Calculated properties

## YRhP in P63/mmc
DFT (PBE) results
magnetization M: 0.00 Bohr magnetons per atom